Computed values

Crystal & Theory & Remark & Result \\
\hline
Pr$_{2}$O$_{3}$ (110) (Ia-3) on Cu$_{3}$TaS$_{4}$ (110) (P-43m) & r²SCAN+rVV10 with HSE06 band edges & 4f levels left out & valence band discontinuity ΔE$_{v}$ (positive if higher in Pr$_{2}$O$_{3}$) -1.20 eV; conduction band discontinuity ΔE$_{c}$ (positive if higher in Pr$_{2}$O$_{3}$) 1.00 eV \\
NdPO$_{4}$ (011) (P2$_{1}$/c) on SrCu$_{2}$O$_{2}$ (101) (I4$_{1}$/amd) & r²SCAN+rVV10 with HSE06 band edges & 4f levels left out & valence band discontinuity ΔE$_{v}$ (positive if higher in NdPO$_{4}$) -3.80 eV; conduction band discontinuity ΔE$_{c}$ (positive if higher in NdPO$_{4}$) 0.620 eV \\
F-43m ZnTe(110) on P-4m2 AlInP2(001) [zincblende (100)] & r²SCAN+rVV10 with HSE06 band edges & - & valence band discontinuity ΔE$_{v}$ (positive if higher in ZnTe) 0.264 eV; conduction band discontinuity ΔE$_{c}$ (positive if higher in ZnTe) 0.111 eV \\
SrO (100) (Fm-3m) on Sr$_{4}$P$_{2}$O (001) (I4/mmm) & r²SCAN+rVV10 with HSE06 band edges & - & valence band discontinuity ΔE$_{v}$ (positive if higher in SrO) -2.02 eV; conduction band discontinuity ΔE$_{c}$ (positive if higher in SrO) 0.850 eV \\
Mg$_{3}$NF$_{3}$ (100) (Pm-3m) on LiBr (100) (Fm-3m) & r²SCAN+rVV10 with HSE06 band edges & - & valence band discontinuity ΔE$_{v}$ (positive if higher in Mg$_{3}$NF$_{3}$) -0.0185 eV; conduction band discontinuity ΔE$_{c}$ (positive if higher in Mg$_{3}$NF$_{3}$) -0.669 eV \\
CaO (100) (Fm-3m) on SiC (110) (F-43m) & r²SCAN+rVV10 with HSE06 band edges & - & valence band discontinuity ΔE$_{v}$ (positive if higher in CaO) -1.26 eV; conduction band discontinuity ΔE$_{c}$ (positive if higher in CaO) 1.83 eV \\
BN (110) (F-43m) on SrMg$_{2}$N$_{2}$ (0001) (P-3m1) & r²SCAN+rVV10 with HSE06 band edges & - & valence band discontinuity ΔE$_{v}$ (positive if higher in BN) -1.86 eV; conduction band discontinuity ΔE$_{c}$ (positive if higher in BN) 0.987 eV \\
Fd-3m Ge(111) on P213 RuSi(100) & r²SCAN+rVV10 with HSE06 band edges & - & valence band discontinuity ΔE$_{v}$ (positive if higher in Ge) 0.0941 eV; conduction band discontinuity ΔE$_{c}$ (positive if higher in Ge) 0.0687 eV \\
BN (0001) (P6$_{3}$/mmc) on BAs (110) (F-43m), fit 3 & r²SCAN+rVV10 with HSE06 band edges & - & valence band discontinuity ΔE$_{v}$ (positive if higher in BN) -1.38 eV; conduction band discontinuity ΔE$_{c}$ (positive if higher in BN) 2.38 eV \\
InSb (110) (F-43m) on In$_{4}$Te$_{3}$ (010) (Pnnm) & r²SCAN+rVV10 with HSE06 band edges & - & valence band discontinuity ΔE$_{v}$ (positive if higher in InSb) 0.284 eV; conduction band discontinuity ΔE$_{c}$ (positive if higher in InSb) -0.0936 eV \\
NaCl (110) (Fm-3m) on BaHI (001) (P4/nmm) & r²SCAN+rVV10 with HSE06 band edges & - & valence band discontinuity ΔE$_{v}$ (positive if higher in NaCl) -2.26 eV; conduction band discontinuity ΔE$_{c}$ (positive if higher in NaCl) 0.935 eV \\
SrZrO$_{3}$ (110) (Pm-3m) on CuInSe$_{2}$ (101) (I-42d), fit 2 & r²SCAN+rVV10 with HSE06 band edges & - & valence band discontinuity ΔE$_{v}$ (positive if higher in SrZrO$_{3}$) -2.97 eV; conduction band discontinuity ΔE$_{c}$ (positive if higher in SrZrO$_{3}$) 1.14 eV \\